Si(100) (2×1) surface with two H per dimer, one on each dimer atom, reaction Si-H* + SiMe3Cl → Si-Cl* + SiHMe3 (ligand's swap with surface hydrogen), A = 1.18 nm² per surface cell | r2SCAN+rVV10 (remark: the saddle covers only part of the step) | ZPE correction to the activation barrier, relative to the adsorbed state -0.02 eV | zero-point vibrational contribution to the energy of the activated complex, relative to the separated reactants 0.00 eV
(0001) face of alpha-quartz SiO$_2$ bearing 9.7 geminal silanols per square nanometer, etch step (*O)2SiF(OH) + HF(g) + NH3(g) → (*O)2SiF2 + H2O(g) + NH3(g) (HF replacing OH, with NH3 as the proton's relay), simulation cell of 1.44 nm² | r2SCAN+rVV10 (remark: a lower adsorbed state, with the proton already passed, may exist; a proton is already shared or passed in the adsorbed state; the saddle covers only a later part of the step; the saddle may be that of another motion) | zero-point energy correction to the barrier relative to the adsorbed reactant -0.02 eV
GaAs(110), with one OH on each top Ga and one H on each top As, reaction O-H* + HfCl4 → O-HfCl3* + HCl (first ligand exchange), 1.35 nm² cell | r2SCAN+rVV10 | ZPE correction to the activation barrier, relative to the adsorbed state -0.14 eV | zero-point vibrational contribution to the energy of the activated complex, relative to the separated reactants -0.08 eV | zero-point energy correction to the adsorption energy before reaction 0.06 eV | zero-point correction to ΔE$_{rxn}$, from the separated reactants to the separated products -0.08 eV
NH$_2$/NH-terminated a-Si$_3$N$_4$ (4.3 NH$_2$ nm⁻², 4.3 NH nm⁻²), etch step (*N)3Si(NH2) + HF(g) → (*N)3SiF + NH3(g) (HF replacing NH2), reaction site: Si, initial bonds to N: 1.72, 1.75, 1.77 and 1.77 Å, bond broken: 1.72 Å, cell area: 1.16 nm² | r2SCAN+rVV10 (remark: one patch of a glass that a learned potential made; one site of one small amorphous model; the surface is metastable, as it has a lower form) | zero-point energy correction to the barrier relative to the adsorbed reactant 0.05 eV | zero-point energy difference, transition state minus isolated reactants 0.15 eV | ZPE correction to the reactant adsorption energy 0.09 eV
otherwise H-covered Si0.5Ge0.5(001)-2×1, reaction Ge2H6(g) → GeH3* + GeH3* (dissociative adsorption) at the two atoms of one dimer (bare Si and bare Si), 2.46 nm² cell | r2SCAN+rVV10 (remark: one random arrangement of the alloy) | ZPE correction to the activation barrier, relative to the adsorbed state 0.00 eV | zero-point vibrational contribution to the energy of the activated complex, relative to the separated reactants 0.01 eV | zero-point energy correction to the adsorption energy before reaction 0.01 eV | ZPE(product) − ZPE(separated reactants) 0.03 eV
fluorinated monoclinic ZrO2(-111), with 18.0 F per nm², etch step *ZrF4 + *O + HF(g) + HF(g) → *ZrF4-F + *O-H + HF(g) (HF splitting its H-F bond over ZrF4 and O, with a second HF as the proton's relay), at a site with one Zr that starts bonded to O at 1.97, O at 1.99, O at 2.24, F at 2.02, F at 2.07, F at 2.16 and F at 2.36 Å, 1.33 nm² cell | r2SCAN+rVV10 (remark: the surface is metastable, as it has a lower form) | zero-point energy correction to the barrier relative to the adsorbed reactant -0.07 eV | zero-point energy difference, transition state minus isolated reactants 0.09 eV | ZPE correction to the coadsorption energy of both molecules before reaction 0.15 eV | change in zero-point energy from isolated reactants to isolated products 0.11 eV
hydroxyl-covered α-Al$_2$O$_3$(0001) surface bearing 15.3 bridging OH groups nm⁻², reaction O-H* + SiMe3(OEt) → O-SiMe3* + EtOH (first ligand exchange), A = 1.37 nm² per surface cell | r2SCAN+rVV10 | ZPE correction to the activation barrier, relative to the adsorbed state -0.09 eV | zero-point vibrational contribution to the energy of the activated complex, relative to the separated reactants -0.09 eV | zero-point energy correction to the adsorption energy before reaction 0.01 eV | zero-point correction to ΔE$_{rxn}$, from the separated reactants to the separated products -0.04 eV
clean Si(001)-(2×1) surface, ε$_{xx}$ = ε$_{yy}$ = −1.5%, reaction In (second layer) + Si (top layer) → In (top layer) + Si (second layer) (direct exchange between the top two layers; the two bonded atoms swap places directly, with no adatom or vacancy to help), A = 2.29 nm² per surface cell | r2SCAN+rVV10 (remark: the surface rearranged as it relaxed) | ΔE$_{ZPE}$ of activation -0.04 eV
amorphous HfO2 with 6.7 OH per nm², reaction O-H* + Ta(NMe2)5 → O-Ta(NMe2)4* + HNMe2 (first ligand exchange), 1.19 nm² cell | r2SCAN+rVV10 (remark: a more strongly bound state lies off this path; one patch of a glass that a learned potential made) | ZPE correction to the activation barrier, relative to the adsorbed state -0.05 eV | zero-point energy correction to the adsorption energy before reaction 0.01 eV
Cl-covered Ge(110), reaction SiCl2(g) + Cl* → SiCl3* (insertion in a surface bond) at a surface Ge atom, 1.36 nm² cell | r2SCAN+rVV10 (remark: includes the strain of a crowded layer) | ZPE correction to the activation barrier, relative to the adsorbed state 0.01 eV | zero-point vibrational contribution to the energy of the activated complex, relative to the separated reactants 0.02 eV | zero-point energy correction to the adsorption energy before reaction 0.01 eV | ZPE(product) − ZPE(separated reactants) 0.06 eV
AlN(10-10) with adsorbed NH$_2$ (one per top Al) and H (one per top N), reaction N-H* + AlCl3 → N-AlCl2* + HCl (first ligand exchange), A = 0.93 nm² per surface cell | r2SCAN+rVV10 | ZPE correction to the activation barrier, relative to the adsorbed state -0.08 eV | zero-point vibrational contribution to the energy of the activated complex, relative to the separated reactants 0.05 eV | zero-point energy correction to the adsorption energy before reaction 0.14 eV | zero-point correction to ΔE$_{rxn}$, from the separated reactants to the separated products -0.12 eV